tetragonal La2FeO4 (space group #139); PBEsol+SOC; net magnetic moment 0.41 μB/atom
tetragonal Ni9ZnSb2 (space group #123); LDA; net magnetic moment 0.00 μB/atom
UAuAs2 (space group P4/nmm); r2SCAN; net magnetic moment 0.59 μB/atom
Mn2O3 (space group R-3); PBEsol+SOC; net magnetic moment 0.00 μB/atom
cubic NpN2 (space group #225); LDA; net magnetic moment 0.33 μB/atom
monoclinic MnCo2Pt8 (space group #12); rMS-RPBEl; net magnetic moment 0.87 μB/atom
CoPd2 (space group I4/mmm); r2SCAN; net magnetic moment 0.90 μB/atom
orthorhombic TiRuNi3Co3 (space group #38), constrained to the TiRuNi3Al3 lattice; r2SCAN (remark: doubtful: the cell isn't fully relaxed); net magnetic moment 0.95 μB/atom
trigonal VPt2SSe5 (space group #156); rVV10; net magnetic moment 0.14 μB/atom
orthorhombic Ni2Co3Ru5 (space group #38), Amm2 ordering, 40% unlike pairs; PBEsol; net magnetic moment 0.43 μB/atom
TaFe (space group Pm-3m), spins tetrahedral; r2SCAN; net magnetic moment 0.00 μB/atom
Cu5Fe (space group Cmmm); r²SCAN+rVV10; net magnetic moment 0.51 μB/atom
orthorhombic IrCo6Ni5 (space group #65), [001] axis strained uniaxially by +1.5%; r2SCAN; net magnetic moment 1.31 μB/atom
Y3Ni2MnAl3 (space group P-62m), -0.75% biaxial strain in the (0001) plane; r2SCAN; net magnetic moment 0.39 μB/atom
orthorhombic CoCu3 (space group #65); PBEsol; net magnetic moment 0.32 μB/atom
TaTi2 (space group Fd-3m); WC; net magnetic moment 0.52 μB/atom
Ba2CdOsO6 (space group Fm-3m); PBEsol; net magnetic moment 0.20 μB/atom
SrMnSO6 (space group P312); PBEsol; net magnetic moment 0.33 μB/atom
W2V2STe7 (space group P3m1); LDA; net magnetic moment 0.13 μB/atom
L10 NiPd; LDA; net magnetic moment 0.53 μB/atom
tetragonal Mn7Pd9 (space group #139); PBEsol; net magnetic moment 0.26 μB/atom
trigonal VPtSe2Te2 (space group #164); HSE06; net magnetic moment 0.26 μB/atom
orthorhombic MnGaNO (space group #29); PBEsol (remark: not the ground state); net magnetic moment 1.25 μB/atom
monoclinic BaAg2IrF8 (space group #10); r2SCAN; net magnetic moment 0.08 μB/atom